First-principles data

ordered In0.5Ga0.25Al0.25Sb0.5As0.5 (P1, No. 1) by r2SCAN → mean electron effective mass 0.04 m_e
Sn2BaI6 (R-3m, No. 166) by TASK → mean electron effective mass 0.48 m_e
Mg2As2S4BrCl (Cm) by PBEsol → mean electron effective mass 0.38 m_e
ordered Mg0.25Cd0.25Zn0.5Te (Amm2, No. 38) by r2SCAN → mean electron effective mass 0.15 m_e